Computed values

With r²SCAN + Boltzmann transport with a constant relaxation time, we obtain for MoAl$_{12}$ [Im-3, cubic] (r2SCAN structure) (remark: this method missed its lab check on Hall coefficients for a constant mean free path) an ordinary R$_{H}$ at 295 K (low-field limit, negative if electron-like) of -5.24 ×10⁻¹⁰ m³/C. Calculations on Hf$_{2}$PbC (hafnium lead carbide) [P6$_{3}$/mmc, hexagonal] (r2SCAN structure) with r²SCAN + spin-orbit coupling + Boltzmann transport with a constant relaxation time (remark: the same calculation in r2SCAN missed its lab check on Hall coefficients for a constant mean free path; so anisotropic that a polycrystal's value can lie far from the mean) yield a low-field ordinary Hall constant at 295 K for a field applied along the a direction (positive if hole-like) of -8.49 ×10⁻¹⁰ m³/C, a normal Hall coefficient at 295 K in a weak magnetic field parallel to c (negative for n-type conduction) of -0.930 ×10⁻¹⁰ m³/C and an orientationally averaged weak-field ordinary Hall coefficient at 295 K of -5.97 ×10⁻¹⁰ m³/C. With HSE06 + Boltzmann transport with a constant relaxation time, we obtain for Ni$_{2}$B (dinickel boride) [I4/mcm, tetragonal] (r2SCAN structure) (remark: the same calculation in r2SCAN missed its lab check on Hall coefficients for a constant mean free path) a low-field ordinary Hall constant at 295 K for a field applied along the a direction (positive if hole-like) of 0.514 ×10⁻¹⁰ m³/C, a normal Hall coefficient at 295 K in a weak magnetic field parallel to c (negative for n-type conduction) of -0.228 ×10⁻¹⁰ m³/C and an orientationally averaged weak-field ordinary Hall coefficient at 295 K of 0.266 ×10⁻¹⁰ m³/C. With PBEsol + Boltzmann transport with a constant relaxation time, we obtain for face-centered tetragonal indium (r2SCAN structure) (remark: the same calculation in r2SCAN missed its lab check on Hall coefficients for a constant mean free path; the mean Hall coefficient's sign depends on the scattering that is assumed) a low-field ordinary Hall constant at 295 K for a field applied along the a direction (positive if hole-like) of -0.414 ×10⁻¹⁰ m³/C, a normal Hall coefficient at 295 K in a weak magnetic field parallel to c (negative for n-type conduction) of 0.258 ×10⁻¹⁰ m³/C and an orientationally averaged weak-field ordinary Hall coefficient at 295 K of -0.190 ×10⁻¹⁰ m³/C. Calculations on Ta2NiSe5 [Cmcm] (r2SCAN structure, axes a < b < c) with HSE06 + Boltzmann transport with a constant mean free path (remark: the same calculation in r2SCAN missed its lab check; without dispersion, so weakly bound layers or chains may lie too far apart; its Fermi surface is small, so slight doping could change this greatly; the mean Hall coefficient's sign depends on the scattering that is assumed; so anisotropic that a polycrystal's value can lie far from the mean) yield a low-field ordinary Hall constant at 295 K for a field applied along the a direction (positive if hole-like) of -254 ×10⁻¹⁰ m³/C, an ordinary R$_{H}$ (B ∥ b, B → 0, 295 K) of 288 ×10⁻¹⁰ m³/C, a normal Hall coefficient at 295 K in a weak magnetic field parallel to c (negative for n-type conduction) of -247 ×10⁻¹⁰ m³/C and an orientationally averaged weak-field ordinary Hall coefficient at 295 K of -71.2 ×10⁻¹⁰ m³/C. Calculations on Cu$_{2}$ZnGeTe$_{4}$ [I-42m, tetragonal] (r2SCAN structure) with r²SCAN + Boltzmann transport with a constant relaxation time (remark: this method missed its lab check on Hall coefficients for a constant mean free path; without dispersion, so weakly bound layers or chains may lie too far apart; its Fermi surface is small, so slight doping could change this greatly; it has a gap, or nearly one, in some functional, so may be no metal; a component's sign depends on the scattering that is assumed) yield a low-field ordinary Hall constant at 295 K for a field applied along the a direction (positive if hole-like) of -578 ×10⁻¹⁰ m³/C, a normal Hall coefficient at 295 K in a weak magnetic field parallel to c (negative for n-type conduction) of -853 ×10⁻¹⁰ m³/C and an orientationally averaged weak-field ordinary Hall coefficient at 295 K of -670 ×10⁻¹⁰ m³/C. With r²SCAN + spin-orbit coupling + Boltzmann transport with a constant mean free path, we obtain for BaCdGe [P63/mmc] (r2SCAN structure) (remark: the same calculation in r2SCAN missed its lab check; its Fermi surface is small, so slight doping could change this greatly; the mean Hall coefficient's sign depends on the scattering that is assumed; so anisotropic that a polycrystal's value can lie far from the mean) a low-field ordinary Hall constant at 295 K for a field applied along the a direction (positive if hole-like) of -107 ×10⁻¹⁰ m³/C, a normal Hall coefficient at 295 K in a weak magnetic field parallel to c (negative for n-type conduction) of 48.1 ×10⁻¹⁰ m³/C and an orientationally averaged weak-field ordinary Hall coefficient at 295 K of -55.4 ×10⁻¹⁰ m³/C. Calculations on Sc$_{5}$Ge$_{3}$ [P6$_{3}$/mcm, hexagonal] (r2SCAN structure) with r²SCAN + spin-orbit coupling + Boltzmann transport with a constant mean free path (remark: the same calculation in r2SCAN missed its lab check) yield a low-field ordinary Hall constant at 295 K for a field applied along the a direction (positive if hole-like) of -5.29 ×10⁻¹⁰ m³/C, a normal Hall coefficient at 295 K in a weak magnetic field parallel to c (negative for n-type conduction) of -8.63 ×10⁻¹⁰ m³/C and an orientationally averaged weak-field ordinary Hall coefficient at 295 K of -6.40 ×10⁻¹⁰ m³/C. With LAK + Boltzmann transport with a constant relaxation time, we obtain for Pt$_{5}$GaP [P4/mmm, tetragonal] (r2SCAN structure) (remark: the same calculation in r2SCAN missed its lab check on Hall coefficients for a constant mean free path; the lattice has imaginary phonons at 295 K in one or more functionals; a component's sign depends on the scattering that is assumed) a low-field ordinary Hall constant at 295 K for a field applied along the a direction (positive if hole-like) of 8.96 ×10⁻¹⁰ m³/C, a normal Hall coefficient at 295 K in a weak magnetic field parallel to c (negative for n-type conduction) of 10.8 ×10⁻¹⁰ m³/C and an orientationally averaged weak-field ordinary Hall coefficient at 295 K of 9.58 ×10⁻¹⁰ m³/C. Calculations on MoPt$_{2}$Si$_{3}$ [Pmc2$_{1}$, orthorhombic] (r2SCAN structure, axes a < c < b) with r²SCAN + spin-orbit coupling + Boltzmann transport with a constant relaxation time (remark: the same calculation in r2SCAN missed its lab check on Hall coefficients for a constant mean free path; so anisotropic that a polycrystal's value can lie far from the mean) yield a low-field ordinary Hall constant at 295 K for a field applied along the a direction (positive if hole-like) of -7.66 ×10⁻¹⁰ m³/C, an ordinary R$_{H}$ (B ∥ b, B → 0, 295 K) of 0.898 ×10⁻¹⁰ m³/C, a normal Hall coefficient at 295 K in a weak magnetic field parallel to c (negative for n-type conduction) of 1.41 ×10⁻¹⁰ m³/C and an orientationally averaged weak-field ordinary Hall coefficient at 295 K of -1.79 ×10⁻¹⁰ m³/C. With r²SCAN + spin-orbit coupling + Boltzmann transport with a constant relaxation time, we obtain for YHg3 [P63/mmc] (r2SCAN structure) (remark: the same calculation in r2SCAN missed its lab check on Hall coefficients for a constant mean free path; the mean Hall coefficient's sign depends on the scattering that is assumed) a low-field ordinary Hall constant at 295 K for a field applied along the a direction (positive if hole-like) of -2.14 ×10⁻¹⁰ m³/C, a normal Hall coefficient at 295 K in a weak magnetic field parallel to c (negative for n-type conduction) of -1.79 ×10⁻¹⁰ m³/C and an orientationally averaged weak-field ordinary Hall coefficient at 295 K of -2.02 ×10⁻¹⁰ m³/C. Calculations on Ca5Ag3 [I4/mcm] (r2SCAN structure) with r²SCAN + Boltzmann transport with a constant relaxation time (remark: this method missed its lab check on Hall coefficients for a constant mean free path) yield a low-field ordinary Hall constant at 295 K for a field applied along the a direction (positive if hole-like) of -10.4 ×10⁻¹⁰ m³/C, a normal Hall coefficient at 295 K in a weak magnetic field parallel to c (negative for n-type conduction) of -5.87 ×10⁻¹⁰ m³/C and an orientationally averaged weak-field ordinary Hall coefficient at 295 K of -8.87 ×10⁻¹⁰ m³/C. Calculations on Li4La3Ge4 [Immm] (r2SCAN structure, axes a < b < c) with LAK + Boltzmann transport with a constant mean free path (remark: the same calculation in r2SCAN missed its lab check; so anisotropic that a polycrystal's value can lie far from the mean) yield a low-field ordinary Hall constant at 295 K for a field applied along the a direction (positive if hole-like) of -7.19 ×10⁻¹⁰ m³/C, an ordinary R$_{H}$ (B ∥ b, B → 0, 295 K) of 14.1 ×10⁻¹⁰ m³/C, a normal Hall coefficient at 295 K in a weak magnetic field parallel to c (negative for n-type conduction) of 13.0 ×10⁻¹⁰ m³/C and an orientationally averaged weak-field ordinary Hall coefficient at 295 K of 6.63 ×10⁻¹⁰ m³/C. Calculations on Sc$_{3}$TlB [Pm-3m, cubic] (r2SCAN structure) with LAK + Boltzmann transport with a constant relaxation time (remark: the same calculation in r2SCAN missed its lab check on Hall coefficients for a constant mean free path) yield an ordinary R$_{H}$ at 295 K (low-field limit, negative if electron-like) of 8.63 ×10⁻¹⁰ m³/C. Calculations on SrZnSi [P63/mmc] (r2SCAN structure) with LAK + Boltzmann transport with a constant mean free path (remark: the same calculation in r2SCAN missed its lab check; the mean Hall coefficient's sign depends on the scattering that is assumed; may not be converged; so anisotropic that a polycrystal's value can lie far from the mean) yield a low-field ordinary Hall constant at 295 K for a field applied along the a direction (positive if hole-like) of -31.4 ×10⁻¹⁰ m³/C, a normal Hall coefficient at 295 K in a weak magnetic field parallel to c (negative for n-type conduction) of 4.58 ×10⁻¹⁰ m³/C and an orientationally averaged weak-field ordinary Hall coefficient at 295 K of -19.4 ×10⁻¹⁰ m³/C. With r²SCAN + Boltzmann transport with a constant relaxation time, we obtain for Nb$_{7}$Ru$_{6}$B$_{8}$ [P6/m, hexagonal] (r2SCAN structure) (remark: this method missed its lab check on Hall coefficients for a constant mean free path; a component's sign depends on the scattering that is assumed; so anisotropic that a polycrystal's value can lie far from the mean) a low-field ordinary Hall constant at 295 K for a field applied along the a direction (positive if hole-like) of -1.79 ×10⁻¹⁰ m³/C, a normal Hall coefficient at 295 K in a weak magnetic field parallel to c (negative for n-type conduction) of -42.3 ×10⁻¹⁰ m³/C and an orientationally averaged weak-field ordinary Hall coefficient at 295 K of -15.3 ×10⁻¹⁰ m³/C. Calculations on LuNiAl$_{4}$ [Cmcm, orthorhombic] (r2SCAN structure, axes a < c < b) with r²SCAN + Boltzmann transport with a constant mean free path (remark: this method missed its lab check; so anisotropic that a polycrystal's value can lie far from the mean) yield a low-field ordinary Hall constant at 295 K for a field applied along the a direction (positive if hole-like) of 3.01 ×10⁻¹⁰ m³/C, an ordinary R$_{H}$ (B ∥ b, B → 0, 295 K) of 1.81 ×10⁻¹⁰ m³/C, a normal Hall coefficient at 295 K in a weak magnetic field parallel to c (negative for n-type conduction) of 1.71 ×10⁻¹⁰ m³/C and an orientationally averaged weak-field ordinary Hall coefficient at 295 K of 2.17 ×10⁻¹⁰ m³/C. Calculations on FeB-type YNi (r2SCAN structure, axes b < c < a) with r²SCAN + spin-orbit coupling + Boltzmann transport with a constant relaxation time (remark: the same calculation in r2SCAN missed its lab check on Hall coefficients for a constant mean free path; a component's sign depends on the scattering that is assumed; so anisotropic that a polycrystal's value can lie far from the mean) yield a low-field ordinary Hall constant at 295 K for a field applied along the a direction (positive if hole-like) of 2.24 ×10⁻¹⁰ m³/C, an ordinary R$_{H}$ (B ∥ b, B → 0, 295 K) of -1.43 ×10⁻¹⁰ m³/C, a normal Hall coefficient at 295 K in a weak magnetic field parallel to c (negative for n-type conduction) of 3.21 ×10⁻¹⁰ m³/C and an orientationally averaged weak-field ordinary Hall coefficient at 295 K of 1.34 ×10⁻¹⁰ m³/C. Calculations on YB$_{12}$ (yttrium dodecaboride) [Fm-3m, cubic] (r2SCAN structure) with HSE06 + Boltzmann transport with a constant relaxation time (remark: the same calculation in r2SCAN missed its lab check on Hall coefficients for a constant mean free path) yield an ordinary R$_{H}$ at 295 K (low-field limit, negative if electron-like) of -4.56 ×10⁻¹⁰ m³/C. With LAK + Boltzmann transport with a constant mean free path, we obtain for Y$_{2}$B$_{3}$C$_{2}$ [Cmmm, orthorhombic] (r2SCAN structure, axes a < c < b) (remark: the same calculation in r2SCAN missed its lab check; a component's sign depends on the scattering that is assumed) a low-field ordinary Hall constant at 295 K for a field applied along the a direction (positive if hole-like) of -1.04 ×10⁻¹⁰ m³/C, an ordinary R$_{H}$ (B ∥ b, B → 0, 295 K) of -1.67 ×10⁻¹⁰ m³/C, a normal Hall coefficient at 295 K in a weak magnetic field parallel to c (negative for n-type conduction) of 2.55 ×10⁻¹⁰ m³/C and an orientationally averaged weak-field ordinary Hall coefficient at 295 K of -0.054 ×10⁻¹⁰ m³/C. Calculations on AgCdSb [F-43m, cubic] (r2SCAN structure) with r²SCAN + Boltzmann transport with a constant relaxation time (remark: this method missed its lab check on Hall coefficients for a constant mean free path; without dispersion, so weakly bound layers or chains may lie too far apart; the mean Hall coefficient's sign depends on the scattering that is assumed) yield an ordinary R$_{H}$ at 295 K (low-field limit, negative if electron-like) of -2.41 ×10⁻¹⁰ m³/C. Calculations on Pt$_{3}$Si [Pnma, orthorhombic] (r2SCAN structure, axes c < a < b) with r²SCAN + spin-orbit coupling + Boltzmann transport with a constant relaxation time (remark: the same calculation in r2SCAN missed its lab check on Hall coefficients for a constant mean free path; a component's sign depends on the scattering that is assumed) yield a low-field ordinary Hall constant at 295 K for a field applied along the a direction (positive if hole-like) of 13.9 ×10⁻¹⁰ m³/C, an ordinary R$_{H}$ (B ∥ b, B → 0, 295 K) of 6.61 ×10⁻¹⁰ m³/C, a normal Hall coefficient at 295 K in a weak magnetic field parallel to c (negative for n-type conduction) of 11.0 ×10⁻¹⁰ m³/C and an orientationally averaged weak-field ordinary Hall coefficient at 295 K of 10.5 ×10⁻¹⁰ m³/C. Calculations on SrZn$_{5}$ [P6/mmm, hexagonal] (r2SCAN structure) with HSE06 + Boltzmann transport with a constant mean free path (remark: the same calculation in r2SCAN missed its lab check) yield a low-field ordinary Hall constant at 295 K for a field applied along the a direction (positive if hole-like) of 1.74 ×10⁻¹⁰ m³/C, a normal Hall coefficient at 295 K in a weak magnetic field parallel to c (negative for n-type conduction) of 0.240 ×10⁻¹⁰ m³/C and an orientationally averaged weak-field ordinary Hall coefficient at 295 K of 1.24 ×10⁻¹⁰ m³/C. With HSE06 + Boltzmann transport with a constant mean free path, we obtain for YPd$_{2}$Sn [Fm-3m, cubic] (r2SCAN structure) (remark: the same calculation in r2SCAN missed its lab check; the lattice has imaginary phonons at 295 K in one or more functionals) an ordinary R$_{H}$ at 295 K (low-field limit, negative if electron-like) of 3.58 ×10⁻¹⁰ m³/C. Calculations on BaAl$_{2}$ [Fd-3m, cubic] (r2SCAN structure) with HSE06 + Boltzmann transport with a constant relaxation time (remark: the same calculation in r2SCAN missed its lab check on Hall coefficients for a constant mean free path; the mean Hall coefficient's sign depends on the scattering that is assumed) yield an ordinary R$_{H}$ at 295 K (low-field limit, negative if electron-like) of -0.163 ×10⁻¹⁰ m³/C. Calculations on CaIrSn$_{2}$ [Cmcm, orthorhombic] (r2SCAN structure, axes a < c < b) with LAK + Boltzmann transport with a constant mean free path (remark: the same calculation in r2SCAN missed its lab check) yield a low-field ordinary Hall constant at 295 K for a field applied along the a direction (positive if hole-like) of 0.718 ×10⁻¹⁰ m³/C, an ordinary R$_{H}$ (B ∥ b, B → 0, 295 K) of 7.75 ×10⁻¹⁰ m³/C, a normal Hall coefficient at 295 K in a weak magnetic field parallel to c (negative for n-type conduction) of 2.35 ×10⁻¹⁰ m³/C and an orientationally averaged weak-field ordinary Hall coefficient at 295 K of 3.60 ×10⁻¹⁰ m³/C. With PBEsol + Boltzmann transport with a constant relaxation time, we obtain for LaNiIn [P-62m, hexagonal] (r2SCAN structure) (remark: the same calculation in r2SCAN missed its lab check on Hall coefficients for a constant mean free path; so anisotropic that a polycrystal's value can lie far from the mean) a low-field ordinary Hall constant at 295 K for a field applied along the a direction (positive if hole-like) of 3.05 ×10⁻¹⁰ m³/C, a normal Hall coefficient at 295 K in a weak magnetic field parallel to c (negative for n-type conduction) of 7.17 ×10⁻¹⁰ m³/C and an orientationally averaged weak-field ordinary Hall coefficient at 295 K of 4.42 ×10⁻¹⁰ m³/C. With LAK + Boltzmann transport with a constant mean free path, we obtain for RhB (rhodium monoboride) [P6$_{3}$/mmc, hexagonal] (r2SCAN structure) (remark: the same calculation in r2SCAN missed its lab check; a component's sign depends on the scattering that is assumed) a low-field ordinary Hall constant at 295 K for a field applied along the a direction (positive if hole-like) of 1.46 ×10⁻¹⁰ m³/C, a normal Hall coefficient at 295 K in a weak magnetic field parallel to c (negative for n-type conduction) of 0.508 ×10⁻¹⁰ m³/C and an orientationally averaged weak-field ordinary Hall coefficient at 295 K of 1.14 ×10⁻¹⁰ m³/C. With HSE06 + Boltzmann transport with a constant mean free path, we obtain for Sr$_{2}$Pt$_{2}$In [C2/c, monoclinic] (r2SCAN structure, axes b < c < a) (remark: the same calculation in r2SCAN missed its lab check; a component's sign depends on the scattering that is assumed) an orientationally averaged weak-field ordinary Hall coefficient at 295 K of -0.353 ×10⁻¹⁰ m³/C. Calculations on Ni3Sn-type MoRh$_{3}$ (r2SCAN structure) with PBEsol + Boltzmann transport with a constant relaxation time (remark: the same calculation in r2SCAN missed its lab check on Hall coefficients for a constant mean free path) yield a low-field ordinary Hall constant at 295 K for a field applied along the a direction (positive if hole-like) of 3.06 ×10⁻¹⁰ m³/C, a normal Hall coefficient at 295 K in a weak magnetic field parallel to c (negative for n-type conduction) of 6.45 ×10⁻¹⁰ m³/C and an orientationally averaged weak-field ordinary Hall coefficient at 295 K of 4.19 ×10⁻¹⁰ m³/C. Calculations on YNi$_{3}$Ga$_{2}$ [P6/mmm, hexagonal] (r2SCAN structure) with HSE06 + Boltzmann transport with a constant mean free path (remark: the same calculation in r2SCAN missed its lab check; the mean Hall coefficient's sign depends on the scattering that is assumed; so anisotropic that a polycrystal's value can lie far from the mean) yield a low-field ordinary Hall constant at 295 K for a field applied along the a direction (positive if hole-like) of -2.43 ×10⁻¹⁰ m³/C, a normal Hall coefficient at 295 K in a weak magnetic field parallel to c (negative for n-type conduction) of -7.34 ×10⁻¹⁰ m³/C and an orientationally averaged weak-field ordinary Hall coefficient at 295 K of -4.07 ×10⁻¹⁰ m³/C. Calculations on BaPt$_{5}$ [P6/mmm, hexagonal] (r2SCAN structure) with HSE06 + Boltzmann transport with a constant mean free path (remark: the same calculation in r2SCAN missed its lab check; the mean Hall coefficient's sign depends on the scattering that is assumed; may not be converged) yield a low-field ordinary Hall constant at 295 K for a field applied along the a direction (positive if hole-like) of -0.412 ×10⁻¹⁰ m³/C, a normal Hall coefficient at 295 K in a weak magnetic field parallel to c (negative for n-type conduction) of 1.63 ×10⁻¹⁰ m³/C and an orientationally averaged weak-field ordinary Hall coefficient at 295 K of 0.268 ×10⁻¹⁰ m³/C.